DFT results

At the HSE06 + SOC level, electrons in BaSi2O2N2 in Pbcn shows a maximum PF/τ at room temperature of 8.0 ×10¹⁰ W/(m K² s), a maximum PF/τ at 600 K of 16 ×10¹⁰ W/(m K² s) and a maximum PF/τ at 900 K of 24 ×10¹⁰ W/(m K² s).
At the HSE06 + SOC level, conduction-band electrons in tetragonal zinc gallium sulfide in P-42m, no. 111 shows a maximum power factor per unit relaxation time (PF/τ) for Seebeck magnitudes ≥ 100 μV/K at room temperature of 1.9 ×10¹⁰ W/(m K² s), a maximum power factor per unit relaxation time (PF/τ) for Seebeck magnitudes ≥ 100 μV/K at 600 K of 7.3 ×10¹⁰ W/(m K² s) and a maximum power factor per unit relaxation time (PF/τ) for Seebeck magnitudes ≥ 100 μV/K at 900 K of 30 ×10¹⁰ W/(m K² s).